| formula | symmetry | system | functional | remark | result |
|---|---|---|---|---|---|
| TiC | Fm-3m | Fe diffusion via vacancies, substitutional on the Ti site, paired with V_Ti | PBEsol on r²SCAN geometries | not checked against measurements; an upper bound; a lower path may be missing; activation energies built on it missed their lab check | migration barrier (in all three dimensions) 6.39 eV; top of the highest hop in which the guest moves (above the lowest guest-vacancy pair) 6.27 eV |
| O_i near the a-ZrO2/a-Al2O3 interface | - | 4.4 Å into amorphous ZrO2 from interface 2, bonded to 2 O + 1 Zr at charge +2 and to 3 Zr at charge -2 | HSE06 | one site in one model | net spin moment (charge state 0) 0.00 μB; length of the O atom's shortest bond, to O (charge state 0) 1.468 Å; intrinsic atomic orbital (IAO) charge of the O atom (charge state 0) -0.42 e |
| HfZrO4 | Pc | Si on Hf's site next to Si on Hf's site, polar orthorhombic phase, Hf and Zr in alternate (001) planes, charge +1, spin 1/2, about C1 symmetry, nucleus: Zr with 7 O at 2.05 to 2.66 Å, 2.66 Å from the atom with the most spin | r²SCAN on HSE06 geometries | a lower, rearranged state exists; the isotropic part lacks core polarization; in a test radical the isotropic part was over 25% off the all-electron value | axial ⁹¹Zr hyperfine coupling b (A∥ = a + 2b) 0.24 MHz |
| the aqueous cleavage of the Ge-Si bond of GeH2(SiH3)-SiH3 (a cluster model of SiGe) by F⁻ | - | 2 further explicit waters, etchant at 1 mol/L, an alternative to the lowest path found, direct path with no adduct | ωB97M-V/C-PCM//B3LYP-D4 | this method missed its lab check; ωB97M-V's barriers for Ge and SiGe are far above those from measured etch rates | Gibbs energy barrier at 25 °C (largest rise from the reactants or any minimum reached first) 148.9 kJ/mol |
| Ge(001)-(2×1) with its surface layer replaced by Si, otherwise H-covered | - | reaction Cl* + H* → HCl(g) (recombinative desorption) at the two atoms of one dimer (Si-Cl and Si-H), 2.56 nm² supercell | r²SCAN+rVV10 | this method missed its lab check on barriers; no saddle was found | activation barrier 3.01 eV |
| Pt(111)/Pca2_1-Hf0.5Zr0.5O2(111)/Pt(111) junction in short circuit | - | 6 cation planes thick, ordered alloy, fcc Pt strained to fit the film, abrupt single-domain model, polarization counted from cubic fluorite, with 1 O removed for each outermost cation at its top interface, polarized toward the top interface | RPBE on r²SCAN+rVV10 geometries | not checked against measurements; an electrode reconstructed; the film became polar in the plane at an interface | out-of-plane electric field in the film (negative if it opposes the polarization) -5.9 MV/cm |
| wurtzite GaN with Ca on 12.5% of the cation sites and Sn on 12.5% of the cation sites | - | stress-free, one quasi-random Ga36Ca6Sn6N48 cell, uniform polarization reversal through the layered hexagonal structure | HSE06 on r²SCAN+rVV10 geometries | not checked against measurements | switching barrier 356.4 meV per formula unit |
| the reaction Al(CH3CH(CH2)CH3)3* → Al(CH3CH(CH2)CH3)2* + CH3CH(CH2)CH3* on Al/Ni-terminated NiAl(110) precovered with 6.1 Cl per nm² | - | 1.64 nm² cell | RPBE//rev-vdW-DF2 | the saddle has no imaginary mode on a rigid slab; the layer rearranges into a higher form than its reference, and a lower one may exist; the search may have missed a lower arrangement of the layer; the saddle is mainly another motion than the bond's breaking; it binds differently on the clean surface | energy of the transition state less that on the clean surface, both relative to the gas 0.90 eV |
| diamond (C) | - | Zn on a lattice site (ZnC), charge -1, spin 1/2, about C3v symmetry, nucleus: C with 3 C at 1.49 Å and 1 Zn at 1.85 Å, with the most spin | HSE06 | - | principal ¹³C hyperfine value (smallest in size) 36.6 MHz; principal ¹³C hyperfine value (middle in size) 36.6 MHz; principal ¹³C hyperfine value (largest in size) 196 MHz; core-polarization part of the isotropic ¹³C hyperfine coupling -62.8 MHz |
| ZrSSe over ZrSe2 (Se, Zr and S planes from the bottom up) at the AbC AbC/AbC BcA midpoint stacking | - | stacking notation starts at the bottom, capitals mark anions, common in-plane lattice imposed on the layers | r²SCAN+rVV10 | not checked against measurements | energy relative to AbC AbC stacking 28.13 meV per unit cell; interlayer spacing between the facing atomic planes 3.252 Å; electrostatic potential step (vacuum above minus below) 84.1 mV |
| aqueous conversion of [Hf(C9H6NO)(OH)(H2O)5]²⁺ (dodecahedral, singlet, ligand bound by 1 phenolic O and 1 ring N) to [Hf(C9H7NO)(OH)2(H2O)3]²⁺ (octahedral, singlet, ligand bound by 1 phenolic O, protonated at ring N) | - | balanced by liquid water; ligand, in any protonation state: 8-hydroxyquinolinate | LC-ωPBE-D3(BJ)/SMD//B3LYP-D4 with no outer waters | not checked against measurements | standard Gibbs energy change at 25 °C -11.2 kJ/mol |
| α-Al2O3(0001) (hydroxylated, bridging OH: 15.3 nm⁻²) | - | those unreacted O-H bonds that were held in place (12 per cell) around the step O-H* + HfI4 → O-HfI3* + HI, 1.4 nm² surface cell | finite-field PBEsol | not checked against measurements; the product may have lower forms; each bond is taken as a local mode | summed infrared intensity of their stretches (after the step, field normal to the surface) 70 km/mol |